How well do first-principles methods describe CaSeO4·2H2O (C2/c)?

Density: calculated: r2SCAN+rVV10 2.83 g/cm³ | expt.: 2.68 g/cm³ (293 K); 2.75 g/cm³ (298 K); 2.672 g/cm³; 2.7 g/cm³
Formation energy: calculated: vdW-DF-cx -1.319 eV/atom; PBEsol -1.435 eV/atom; r²SCAN -1.45 eV/atom; r2SCAN+rVV10 -1.47 eV/atom; MACE-MPA-0 (machine-learned potential) -1.52 eV/atom; TPSS -1.291 eV/atom | expt.: -407.9 kcal/mol for CaSeO4(H2O)2, or -1.474 eV/atom (formation enthalpy, 298 K); -1709 kJ/mol for CaSeO4(H2O)2, or -1.476 eV/atom (formation enthalpy, powder, 298 K, solution calorimetry)